Calculated properties

* AgGaS2 (103)/Ag2ZnSnS4 (103): r²SCAN+rVV10 ideal work of separation (W_sep) 1.34 J/m^2, minimum interfacial distance 2.26 Å, interface dipole potential 0.831 eV
* Sn (100)/CaMg2As2 (0001), fit 3: r²SCAN+rVV10 (remark: this method failed a lab check: work of separation) ideal work of separation (W_sep) 0.715 J/m^2
* La2O2Se (0001)/trigonal La2O3 (0001): r²SCAN+rVV10 ideal work of separation (W_sep) 1.88 J/m^2, minimum interfacial distance 2.45 Å, interface dipole potential 0.121 eV
* ZnO (10-10)/Na2PtO2 (011): r²SCAN+rVV10 ideal work of separation (W_sep) 1.70 J/m^2, minimum interfacial distance 2.11 Å, interface dipole potential 3.24 eV
* hexagonal Si3N4 (10-10)/CuInS2 (110): r²SCAN+rVV10 ideal work of separation (W_sep) 1.39 J/m^2, minimum interfacial distance 1.91 Å, interface dipole potential -0.232 eV
* Sb2Te3 (0001)/InP (111)B: r²SCAN+rVV10 ideal work of separation (W_sep) 0.359 J/m^2, minimum interfacial distance 3.53 Å, interface dipole potential -0.882 eV
* I41/amd Sn(100) on Im-3m Li(110), fit 2: r²SCAN+rVV10 ideal work of separation (W_sep) 1.46 J/m^2, minimum interfacial distance 2.79 Å, work function difference (Sn minus Li) 0.818 eV
* MgB9N (0001)/Li2O (111): r²SCAN+rVV10 ideal work of separation (W_sep) 0.761 J/m^2, minimum interfacial distance 2.10 Å, interface dipole potential 2.21 eV
* monoclinic MoO2 (010)/tetragonal YSi2 (001): r²SCAN+rVV10 ideal work of separation (W_sep) 1.98 J/m^2, minimum interfacial distance 1.65 Å, work function difference (MoO2 minus YSi2) 1.65 eV
* Pm-3m ScPt(110) on P4mm PbTiO3(100): r²SCAN+rVV10 (remark: this method failed a lab check: work of separation) ideal work of separation (W_sep) 1.95 J/m^2
* cubic CdSe (100)/tetragonal GeO2 (100), fit 2: r²SCAN+rVV10 ideal work of separation (W_sep) 0.399 J/m^2, minimum interfacial distance 2.44 Å, interface dipole potential -0.196 eV
* BiOF (001)/ε-GaSe (0001): r²SCAN+rVV10 ideal work of separation (W_sep) 0.274 J/m^2, minimum interfacial distance 3.03 Å, interface dipole potential 0.113 eV
* interface between Pt (111) and Zr-terminated SrZrO3 (101): r²SCAN+rVV10 (remark: this method failed a lab check: a work of adhesion's change between two substrates) separation work 1.45 J/m^2, metal–substrate work of adhesion W_a (not exceeding 2σ_metal) 1.45 J/m^2, angle of contact 108 degrees
* LuRh2 (110)/Ca2Nb2O7 (110): r²SCAN+rVV10 (remark: this method failed a lab check: work of separation) ideal work of separation (W_sep) 1.69 J/m^2
* CaZnF4 (001)/SrZnF4 (001): r²SCAN+rVV10 ideal work of separation (W_sep) 1.38 J/m^2, minimum interfacial distance 2.35 Å, interface dipole potential 0.223 eV
* LaB6 (111)/Ti (0001), fit 3: r²SCAN+rVV10 ideal work of separation (W_sep) 3.19 J/m^2, minimum interfacial distance 2.13 Å, work function difference (LaB6 minus Ti) -0.955 eV